Simulation summary

| crystal | space group | system | method | lattice thermal conductivity along the most conductive direction at 300 K (r2SCAN) [W m-1 K-1] | isotopically pure average lattice thermal conductivity at 300 K (r2SCAN, BTE) [W m-1 K-1] | four-phonon (4ph) share of scattering among the phonons responsible for heat transport at 300 K from the Peierls–Boltzmann equation in r2SCAN [%] | phonon mean free path at which the normalized cumulative κ_L reaches 0.5 (BTE with r2SCAN, T = 300 K) [nm] | lattice thermal conductivity κ_a at 300 K from r2SCAN BTE calculations [W m-1 K-1] | component of the lattice thermal conductivity tensor along b at 300 K (DFT-r2SCAN, BTE) [W m-1 K-1] |
|---|---|---|---|---|---|---|---|---|---|
| Ba2Si3O6(TeO3)2 | P213 | temperature: 300 | r²SCAN | 1.36 | 1.37 | 14.9 | 30.2 | 1.36 | 1.36 |
| TlLaSiO4 | P212121 | temperature: 300 | r²SCAN | 1.59 | 1.58 | 7.3 | 18.5 | 1.52 | 1.59 |
| Ca2WRe2O12 | C2/c | temperature: 300 | r²SCAN | 1.46 | 1.32 | 9.2 | 13.5 | 1.19 | 1.46 |
| TlBa2Cd2V3O12 | I41/acd | temperature: 300 | r²SCAN | 1.35 | 1.33 | 9.7 | 11.5 | 1.35 | 1.35 |